Computed values

Ba₃Ga₂Si₂ (Immm), Arᵢ⁰, 35-atom supercell, elemental reference states | r²SCAN | formation energy 2.25 eV
Mg3CdZn2Se6 (Cm), neutral Mg vacancy (site 3 of 3), 36-atom cell, from the pure elements | r²SCAN | formation energy 5.45 eV
MoPt₂Ag (P4/mmm), Ag_Mo⁰, 32-atom supercell, elemental reference states | HSE (remark: doubtful: it includes the strain energy of another functional's geometry) | formation energy 1.98 eV
CoPd₂Ni₉ (P4/mmm), V_Ni⁰ (site 2 of 4), 48-atom supercell, elemental reference states | BEEF-vdW (remark: doubtful: it includes the strain energy of another functional's geometry) | formation energy 0.85 eV
SnSi₇ (P2₁/m), Cuᵢ⁰, supercell size: 32 atoms, chemical potential limit: Si-rich | DFT-LDA (remark: doubtful: it includes the strain energy of another functional's geometry) | formation energy 1.36 eV
RuRhPtAl3 (Amm2), neutral Al vacancy (next to 6 Al, 2 Pt, 4 Rh and 2 Ru), 24-atom cell, from the pure elements | GGA-PBEsol | formation energy 2.94 eV
Ga₃AlAs₄ (P2₁), Ga_As⁰ (site 4 of 4), 64-atom supercell, elemental reference states | GGA-PBEsol | formation energy 1.12 eV
Ag₈Al₃ (C2/m), V_Ag⁰ (site 2 of 4), supercell size: 33 atoms, chemical potential limit: Al-rich | GGA-PBEsol | formation energy 0.74 eV
PdF₅ (C2/c), V_F⁰ (site 2 of 3), supercell size: 36 atoms, chemical potential limit: Pd-rich | rVV10 | formation energy 0.08 eV
ScOF (Fddd), neutral F vacancy, 48-atom cell, from the pure elements | GGA-PBEsol | formation energy 6.06 eV
Y₄BiTe₃ (Cmmm), V_Bi⁰, 32-atom supercell, elemental reference states | DFT-LDA (remark: doubtful: it includes the strain energy of another functional's geometry) | formation energy 3.72 eV
CoPdSi (P4/nmm), V_Si⁰, 24-atom supercell, elemental reference states | GGA-PBEsol | formation energy 3.51 eV
Mg₂InAl₃O₈ (C2/m), V_O⁰ (next to 1 Al), 28-atom supercell, elemental reference states | SCAN+rVV10 (remark: doubtful: it includes the strain energy of another functional's geometry) | formation energy 5.78 eV
Mg₂Pt₃Si (R3̄m), V_Mg⁰, 24-atom supercell, elemental reference states | PET-OMat-S (machine-learned potential) | formation energy 1.62 eV
Pb7SSe4Te2 (C2/m), neutral Te vacancy, 42-atom cell, from the pure elements | r²SCAN+rVV10 | formation energy 2.37 eV
ScRu₂Ge₂ (I4/mmm), Geᵢ⁰, 25-atom supercell, elemental reference states | GGA-PBEsol | formation energy 1.65 eV
PtNi₅Al₆ (Pmmm), V_Ni⁰ (site 3 of 3), 24-atom supercell, elemental reference states | r²SCAN | formation energy 0.98 eV
ZrPtPd₂ (P4/mmm), V_Pt⁰, 32-atom supercell, elemental reference states | r²SCAN+SOC | formation energy 2.70 eV
perovskite potassium tantalate, Hᵢ⁰, 40-atom supercell, elemental reference states | HSE (remark: doubtful: it includes the strain energy of another functional's geometry) | formation energy 1.60 eV
ZrIrAs (Imm2), neutral Zr vacancy (16-fold site), 24-atom cell, from the pure elements | MACE-MPA-0 (machine-learned potential) | formation energy 3.56 eV
Ca₃MgAg₂ (P4/mmm), V_Mg⁰, 24-atom supercell, elemental reference states | PET-OMAD-S (machine-learned potential) | formation energy 0.68 eV
In₂Al₃PSb₄ (Imm2), P_Sb⁰ (site 1 of 4), 50-atom supercell, elemental reference states | GGA-PBEsol | formation energy -0.33 eV
MgCdZnS₃ (Cm), Mg_Cd⁰, 36-atom supercell, elemental reference states | DFT-LDA (remark: doubtful: it includes the strain energy of another functional's geometry) | formation energy -1.60 eV
Zn₃Se₂Te (P3m1), Hᵢ⁰, 48-atom supercell, elemental reference states | r²SCAN (remark: doubtful) | formation energy 2.10 eV
Pd₆AuSn₁₂ (R3̄), Au_Pd⁰, 38-atom supercell, elemental reference states | HSE (remark: doubtful: it includes the strain energy of another functional's geometry) | formation energy 0.98 eV
BaPbOsO₆ (P312), Xeᵢ⁰, 27-atom supercell, elemental reference states | GGA-PBEsol | formation energy 1.71 eV
Mg2FeRh4Ge (P4/mmm), neutral Rh-on-Mg antisite (site 1 of 2), 32-atom cell, from the pure elements | GGA-PBEsol | formation energy 1.78 eV
Ba3Ta2O7 (I4/mmm), neutral O vacancy (site 3 of 3), 24-atom cell, from the pure elements | GGA-PBEsol | formation energy 6.50 eV
LiTl₂TiCl₆ (R3̄), V_Ti⁰, 40-atom supercell, elemental reference states | GGA-PBEsol | formation energy 2.46 eV
Rb2As3 (Fmmm), neutral O interstitial, 30-atom cell, Rb-rich | GGA-PBEsol | formation energy -1.99 eV
WTi2VO8 (Cmmm), neutral W-on-Ti antisite, 24-atom cell, from the pure elements | GGA-PBEsol (remark: not the ground state; doubtful) | formation energy 3.58 eV
Pt₅Ag₆ (Cm), V_Ag⁰ (site 6 of 6), supercell size: 33 atoms, chemical potential limit: Ag-rich | HSE (remark: doubtful: it includes the strain energy of another functional's geometry) | formation energy 0.83 eV